Compound	Space group	Method	Remark	B/G ratio	Longitudinal sound velocity vL [km s⁻¹]	Transverse acoustic velocity [km s⁻¹]	Debye sound velocity vD [km s⁻¹]	Debye temperature [K]	Minimum lattice thermal conductivity [W/m·K]
Bi₄As₃	R3̄m	r2SCAN+rVV10	metallic, and in good metals electrons carry most of the heat	3.31	2.78	1.29	1.45	143	0.33
BOS	P1	r2SCAN+rVV10	-	1.96	5.20	2.87	3.20	389	1.0
YNiPb	Pnma	r2SCAN	metallic, and in good metals electrons carry most of the heat	2.30	3.93	2.06	2.31	249	0.59
Sr₂SnBiP	P2₁/m	r2SCAN+rVV10	-	2.58	3.16	1.60	1.79	165	0.34
zinc-blende GeSi	F4̄3m	r2SCAN	-	1.32	6.57	4.03	4.45	478	1.1
LiAc₃Cr₂O₉	C2	r2SCAN+U	-	1.71	5.77	3.31	3.68	478	1.3
YIrPtGe2	P4/nmm	r2SCAN	metallic, and in good metals electrons carry most of the heat	3.10	4.47	2.12	2.39	271	0.71
ZrAuZnGa	Pmmm	r2SCAN	metallic, and in good metals electrons carry most of the heat	2.24	4.41	2.33	2.60	300	0.75